First-principles data

Within DFT (r2SCAN), Be3Ir4V (space group Pmmn, no. 59) is found to have an enthalpy of formation of -0.6 eV/atom.
NaBF4 (sodium fluoborate) (space group I-4, no. 82) was studied in DFT (r2SCAN), where its enthalpy of formation equals -3.1 eV/atom. When NaBF4 (Cmcm) is measured, the formation enthalpy is -1774 kJ/mol (single crystal, 298 K).
Y15CuTi15WO56 (space group R-3m) was studied in DFT (r2SCAN), where its enthalpy of formation equals -3.5 eV/atom.
MgAl2O4 (magnesium aluminum oxide) (space group I41/amd, no. 141) was studied in DFT (r2SCAN), where its enthalpy of formation equals -3.2 eV/atom. Experimentally, MgAl2O4 (Fd-3m) has a formation enthalpy of -2299.9 kJ/mol (298 K).
calcite-type cadmium carbonate was studied in DFT (r2SCAN), where its enthalpy of formation equals -1.5 eV/atom. Experimentally, it has a formation enthalpy of -750.6 kJ/mol.
Mg3NSb (space group Pm-3m, no. 221) was studied in DFT (r2SCAN), where its enthalpy of formation equals -0.8 eV/atom.
Within r2SCAN+rVV10, Mo2N10Ta7Tl (space group P-6m2, no. 187) is found to have an enthalpy of formation of -1.1 eV/atom.
ordered Sr0.5Ca1.5Ge0.5Si0.5 (space group R-3m, no. 166) was studied in hybrid DFT (HSE06), where its enthalpy of formation equals -0.5 eV/atom.
Within DFT (r2SCAN), GeSi2N4 (space group R-3) is found to have an enthalpy of formation of -0.9 eV/atom.
Within DFT (r2SCAN), Al2Ni3Si3 (space group P4/nmm, no. 129) is found to have an enthalpy of formation of -0.5 eV/atom.
Hf11N24WY12 (space group P-3m1, no. 164) was studied in DFT (r2SCAN), where its enthalpy of formation equals -1.9 eV/atom.
RuSc6Sn2 (space group P-62m, no. 189) was studied in DFT (r2SCAN), where its enthalpy of formation equals -0.6 eV/atom.